DFT results

crystal  space group  method  remark  ΔH_mix relative to Zn2HfSnO6 (R3) and Mg2HfSnO6 (R3) [meV per atom]
MgZnHfSnO6  No. 146  HSE03  doubtful: it includes the strain energy of another functional's geometry  -0.506